Simulation summary

* CdB2CSi (Ima2), at 9 GPa: PBE density of states within about 0.2 eV of the Fermi level 0.152 states/eV per atom
* ordered Si₂.₅Ge₀.₅C₂ (No. 44): r2SCAN density of states within about 0.2 eV of the Fermi level 0.074 states/eV per atom
* CaNi₂As₂ (No. 139): PBE density of states within about 0.2 eV of the Fermi level 0.518 states/eV per atom
* Hf₃TiCN₃ (No. 99), (110)-plane biaxial strain: +2%: PBE density of states within about 0.2 eV of the Fermi level 0.329 states/eV per atom, energy relative to the unstrained cell 15.55 meV/atom, mean in-plane stress, positive in tension 10.31 GPa
* Lu4Sb2O (I4/mmm): PBE density of states within about 0.2 eV of the Fermi level 0.502 states/eV per atom
* CoPt₂Cu₂ (No. 160), +1.5% axial strain in the [11-20] direction: PBEsol density of states within about 0.2 eV of the Fermi level 0.786 states/eV per atom, spin polarisation near the Fermi level -53.59 %, largest spin moment on one atom 1.794 μB, energy relative to the unstrained cell 2.404 meV/atom, uniaxial stress, positive in tension 3.781 GPa
* rutile tantalum dioxide, 3 GPa: PBEsol density of states within about 0.2 eV of the Fermi level 0.400 states/eV per atom
* TiP-type hafnium phosphide (No. 194): RPBE (remark: doubtful: the average over energy may be far from the value at the Fermi level itself, and can even change the other way) density of states within about 0.2 eV of the Fermi level 0.264 states/eV per atom
* V₂WTa (No. 225): vdW-DF density of states within about 0.2 eV of the Fermi level 1.360 states/eV per atom, mean Fermi velocity 4.469 10⁵ m/s, shear modulus (Hill average) 49.95 GPa, Young's modulus (Hill average) 138.9 GPa, elastic constant C11 300.3 GPa, elastic constant C12 165.7 GPa
* Ba₂SbTaO₆ (No. 123): PBEsol density of states within about 0.2 eV of the Fermi level 0.117 states/eV per atom, shear modulus (Hill average) 65.51 GPa, Young's modulus (Hill average) 168.2 GPa, elastic constant C11 283.2 GPa, elastic constant C12 77.15 GPa, elastic constant C13 64.31 GPa
* HfFeCoNi (No. 99): PBEsol density of states within about 0.2 eV of the Fermi level 0.960 states/eV per atom, mean Fermi velocity 2.229 10⁵ m/s, spin polarisation near the Fermi level -65.27 %, largest spin moment on one atom 2.557 μB, Drude plasma energy (mean over directions) 3.998 eV, Drude plasma energy (in the basal plane) 4.133 eV
* titanium monosilicide (No. 65), (001)-plane biaxial strain: +0.75%: PBE density of states within about 0.2 eV of the Fermi level 0.570 states/eV per atom, energy relative to the unstrained cell 1.026 meV/atom, mean in-plane stress, positive in tension 1.461 GPa
* CaF2-type platinum dialuminide, (001)-plane biaxial strain: +1%: PBEsol+SOC density of states within about 0.2 eV of the Fermi level 0.396 states/eV per atom, mean Fermi velocity 9.369 10⁵ m/s
* Pd₃Au₅ (No. 99): LDA density of states within about 0.2 eV of the Fermi level 0.588 states/eV per atom
* Pt₂NiCd (No. 12): LDA density of states within about 0.2 eV of the Fermi level 0.968 states/eV per atom, mean Fermi velocity 3.364 10⁵ m/s
* Pd₂InSb (No. 31): MS2 density of states within about 0.2 eV of the Fermi level 0.269 states/eV per atom